Computed values

We ran optB88-vdW on a (001)-oriented film of tantalum carbide (approximately 11 Å thick, with Nb on the outermost Ta sites) and found that its density of states within about 0.2 eV of the Fermi energy is 0.343 states/eV per atom. When the (100) surface of Ir3Ni2 (space group C2/m) (7.5 Å film) is calculated with DFT (PBEsol), the density of states within about 0.2 eV of the Fermi energy is 1.591 states/eV per atom. When MgPbSSe (space group R3m) is calculated with DFT (PBE), the unit-cell edge length a is 4.034 Å, the unit cell dimension c is 20.28 Å, the calculated density is 5.970 g/cc, the mean NN distance is 2.795 Å and the minimum atomic pair distance r_min is 2.667 Å. When the C_Al⁰ defect (4-fold site) in rhombohedral aluminum carbide (-1.5% biaxial strain in the (0001) plane, 28-atom supercell) is calculated with HSE06 hybrid DFT, the calculated energy separation between the highest filled and lowest empty states is 0.304 eV and the largest local spin magnetic moment μ_spin is 0.305 μB. When beta-germanium nitride (space group #176) is calculated with DFT (PBE), the max. Γ phonon freq. (computed cell) is 867.1 1/cm. When Tl4In3GaSe8 (space group #111) is calculated with DFT (PBEsol), the me* is 0.37 m_0. We ran WC on a (11-20)-oriented surface of Pb4SnSe4Te (space group #160) (d_slab = 6.5 Å) and found that its electron affinity is 4.02 eV. We ran PBE+D3(BJ) on a sheet of TiSn2S4Se2 (space group Cm) (2 layers) and found that its mean NN distance is 2.524 Å, its vertical distance between the top and bottom atoms is 9.035 Å and its average interlayer spacing is 5.859 Å.